* wurtzite ZnO (P63mc), P on Zn's site, charge +3: r²SCAN (remark: such values missed their lab check) initial-state O 1s binding-energy shift from the perfect crystal (mean over 4 atoms 1.6 Å from the defect's centre) 2.63 eV, initial-state O 1s binding-energy shift from the perfect crystal (one atom 3.3 Å from the defect's centre) 1.30 eV
* alpha-quartz SiO2, Vac_O–H_i, in the q = +1 charge state: r²SCAN (remark: such values missed their lab check) initial-state O 1s binding-energy shift from the perfect crystal (one atom 4.5 Å from the defect's centre) 1.17 eV, initial-state O 1s binding-energy shift from the perfect crystal (one atom 6.3 Å from the defect's centre) 1.26 eV
* baddeleyite (ZrO2), Ge_Zr–O_i, q = -2, 3-fold coordinated O site, host O–Zr bond lengths 2.05–2.16 Å: r²SCAN (remark: such values missed their lab check) initial-state O 1s binding-energy shift from the perfect crystal (one atom 3.1 Å from the defect's centre) -0.64 eV, initial-state O 1s binding-energy shift from the perfect crystal (one atom 3.2 Å from the defect's centre) -0.49 eV, initial-state O 1s binding-energy shift from the perfect crystal (one atom 3.3 Å from the defect's centre) -0.54 eV, initial-state O 1s binding-energy shift from the perfect crystal (one atom 3.5 Å from the defect's centre) -0.53 eV, initial-state O 1s binding-energy shift from the perfect crystal (one atom 3.6 Å from the defect's centre) 0.36 eV, initial-state O 1s binding-energy shift from the perfect crystal (one atom 4.0 Å from the defect's centre) -0.70 eV
* rutile TiO2 (P42/mnm), interstitial H, charge +1: r²SCAN (remark: such values missed their lab check) initial-state O 1s binding-energy shift from the perfect crystal (one atom 4.0 Å from the defect's centre) 0.14 eV, initial-state O 1s binding-energy shift from the perfect crystal (mean over 2 atoms 4.2 Å from the defect's centre) 0.15 eV, initial-state O 1s binding-energy shift from the perfect crystal (mean over 2 atoms 5.0 Å from the defect's centre) -0.07 eV
* m-HfO2, F_O–In_Hf, q = 0, 3-fold coordinated O site, host O–Hf bond lengths 2.04–2.14 Å: r²SCAN (remark: such values missed their lab check) initial-state O 1s binding-energy shift from the perfect crystal (one atom 3.3 Å from the defect's centre) -0.05 eV, initial-state O 1s binding-energy shift from the perfect crystal (one atom 3.6 Å from the defect's centre) 0.06 eV, initial-state O 1s binding-energy shift from the perfect crystal (mean over 2 atoms 3.7 Å from the defect's centre) 0.04 eV, initial-state O 1s binding-energy shift from the perfect crystal (one atom 3.8 Å from the defect's centre) 0.06 eV, initial-state O 1s binding-energy shift from the perfect crystal (one atom 4.1 Å from the defect's centre) 0.12 eV, initial-state O 1s binding-energy shift from the perfect crystal (one atom 4.6 Å from the defect's centre) 0.14 eV
* α-Al2O3 (R-3c, rhombohedral), Vac_O center, in the q = -2 charge state: r²SCAN (remark: such values missed their lab check) initial-state O 1s binding-energy shift from the perfect crystal (one atom 2.8 Å from the defect's centre) -1.05 eV, initial-state O 1s binding-energy shift from the perfect crystal (one atom 2.9 Å from the defect's centre, the 3rd highest in value of 3 sorts there) -1.98 eV, initial-state O 1s binding-energy shift from the perfect crystal (one atom 2.9 Å from the defect's centre, the 2nd highest in value of 3 sorts there) -0.84 eV, initial-state O 1s binding-energy shift from the perfect crystal (one atom 2.9 Å from the defect's centre, the highest in value of 3 sorts there) -0.71 eV, initial-state O 1s binding-energy shift from the perfect crystal (one atom 3.0 Å from the defect's centre) -1.18 eV, initial-state O 1s binding-energy shift from the perfect crystal (one atom 3.1 Å from the defect's centre) -1.08 eV
* ordered Hf0.5Zr0.5O2 (Pc, monoclinic), Vac_Zr center, polar orthorhombic phase, alternating Hf/Zr (001) layers, charge state -4: r²SCAN (remark: such values missed their lab check) initial-state O 1s binding-energy shift from the perfect crystal (one atom 2.5 Å from the defect's centre, the higher in value of 2 sorts there) -1.08 eV, initial-state O 1s binding-energy shift from the perfect crystal (one atom 3.3 Å from the defect's centre) -0.57 eV, initial-state O 1s binding-energy shift from the perfect crystal (mean over 2 atoms 3.5 Å from the defect's centre) -0.56 eV
* beta-Ga2O3, Bi_Ga center, q = 0, 6-fold coordinated Ga site, host Ga–O bond lengths 1.94–2.07 Å: r²SCAN (remark: such values missed their lab check) initial-state O 1s binding-energy shift from the perfect crystal (one atom 2.2 Å from the defect's centre, the lower in value of 2 sorts there) -0.38 eV, initial-state O 1s binding-energy shift from the perfect crystal (mean over 2 atoms 2.2 Å from the defect's centre, the higher in value of 2 sorts there) -0.19 eV, initial-state O 1s binding-energy shift from the perfect crystal (one atom 2.3 Å from the defect's centre) -0.12 eV, initial-state O 1s binding-energy shift from the perfect crystal (mean over 2 atoms 2.4 Å from the defect's centre) -0.08 eV, initial-state O 1s binding-energy shift from the perfect crystal (one atom 3.1 Å from the defect's centre) 0.41 eV, initial-state O 1s binding-energy shift from the perfect crystal (mean over 2 atoms 3.5 Å from the defect's centre) 0.12 eV
* bixbyite In2O3 (Ia-3), Ge on In's site next to Si on In's site, charge +2, on the In site with 6 O at 2.13 to 2.23 Å: r²SCAN (remark: such values missed their lab check) initial-state O 1s binding-energy shift from the perfect crystal (one atom 2.8 Å from the defect's centre) 0.78 eV, initial-state O 1s binding-energy shift from the perfect crystal (one atom 3.3 Å from the defect's centre) 0.89 eV, initial-state O 1s binding-energy shift from the perfect crystal (one atom 3.4 Å from the defect's centre) 0.88 eV, initial-state O 1s binding-energy shift from the perfect crystal (one atom 3.5 Å from the defect's centre) 1.01 eV, initial-state O 1s binding-energy shift from the perfect crystal (one atom 4.2 Å from the defect's centre) -0.15 eV
* InGaZnO4 (P2/m, monoclinic), Ga_Zn–Vac_Zn, -1 charge state, Ga and Zn arranged in ordered rows: r²SCAN (remark: such values missed their lab check) initial-state O 1s binding-energy shift from the perfect crystal (mean over 2 atoms 4.3 Å from the defect's centre) -0.55 eV
* tetragonal SnO, H_i center, in the q = +1 charge state: r²SCAN (remark: such values missed their lab check) initial-state O 1s binding-energy shift from the perfect crystal (one atom 4.4 Å from the defect's centre) 0.26 eV, initial-state O 1s binding-energy shift from the perfect crystal (one atom 5.1 Å from the defect's centre) 0.37 eV
* sinoite (Si2N2O), C_N–H_i, in the q = 0 charge state: r²SCAN (remark: such values missed their lab check) initial-state O 1s binding-energy shift from the perfect crystal (one atom 2.6 Å from the defect's centre) -0.02 eV, initial-state O 1s binding-energy shift from the perfect crystal (one atom 2.7 Å from the defect's centre) -0.05 eV, initial-state N 1s binding-energy shift from the perfect crystal (mean over 2 atoms 2.8 Å from the defect's centre) -0.04 eV, initial-state N 1s binding-energy shift from the perfect crystal (one atom 2.9 Å from the defect's centre) -0.11 eV, initial-state O 1s binding-energy shift from the perfect crystal (one atom 3.0 Å from the defect's centre) 0.05 eV, initial-state N 1s binding-energy shift from the perfect crystal (one atom 3.1 Å from the defect's centre, the lower in value of 2 sorts there) -0.03 eV